At the r²SCAN-L level, the (11-20) facet of VCo₂Si₃ (R3m) (7.5 Å film) shows a vacuum work function of 4.66 eV.
According to r²SCAN+D3(BJ), a F dopant on a Cl site (site 2 of 3) in La₂H₂Cl₃I (P3m1) (1 in 12) has an energy of substitution of -1.60 eV.
According to BEEF-vdW, the (101) facet of V₃B₂ (P4/mbm) (9.2 Å film) (remark: doubtful: it includes the strain energy of another functional's geometry) has a surface formation energy of 3.92 J m-2.
According to WC, NbPd₄ (I4/m) (remark: doubtful: it includes the strain energy of another functional's geometry) has a formation energy per atom of -0.38 eV/atom.
At the HSE level, a neutral Cu vacancy (site 2 of 2) in SrNiCu2 (R3m) (32-atom cell) shows a DOS within ~0.4 eV of E_F of 0.350 states/eV per atom.
According to r²SCAN, C substituting for As (next to 3 As and 1 Fe) in FeAs4 (C2/m) (1 in 24) has a unit-cell parameter a of 10.21 Å, a unit-cell edge length b of 3.677 Å, a lattice parameter c of 4.957 Å, a doped-site bond distance d_avg, averaged over the 4 nearest neighbours of 2.143 Å and an atomic volume change ΔΩ/Ω_0 of -3.058 %.
According to HSE06+D3, an isolated sheet of Ca₂CdI₆ (C2/m) (2 layers) has a valence band maximum below the vacuum level of 7.27 eV.
According to rMS-RPBEl, the (11-20) facet of RuIr₃ (R-3m) (12.1 Å film) has a DOS within ~0.2 eV of E_F of 1.209 states/eV per atom.
At the optB88-vdW level, Cu substituting for Zn (5-fold site) in Sr2ScPt4Zn3 (C222) (1 in 9) shows a DOS within ~0.4 eV of E_F of 0.437 states/eV per atom.
At the r²SCAN+rVV10 level, Sc₂Nb₂Fe₂Si₃Ge (Cm) shows a formation energy per atom of -0.54 eV/atom.
At the r²SCAN level, a Ga dopant on a Zn site in Li₂ZnSi (P-3m1) (1 in 18) shows a DOS within ~0.4 eV of E_F of 0.075 states/eV per atom.
At the GGA-PBEsol level, the (010) surface of Ta2NbAsP2 (Amm2) (5.0 Å film) shows a vacuum work function of 4.41 eV.
According to GGA-PBEsol, a (100) slab of SrScSn (about 7 Å thick (on the ordered crystal's own axes), with Zr for the outermost Sc) has a mean distance to the closest neighbouring atom of 3.087 Å, a height difference Δz between the highest and lowest atoms of 4.940 Å and a shortest interatomic distance between a substituted site and the remainder of the film of 2.872 Å.
According to r²SCAN+rVV10, the (311) surface of fluorite-type PtSn2 (Fm-3m) (5.8 Å film) has a surface formation energy of 1.00 J m-2.
At the r²SCAN level, galena (PbS) (Fm-3m) shows a unit-cell parameter a of 5.973 Å. When it is measured, a = 5.94 Å (cubic).
At the r²SCAN level, the (0001) facet of Au₈AgZn₆ (R-3) (10.6 Å film) shows a DOS within ~0.2 eV of E_F of 0.282 states/eV per atom.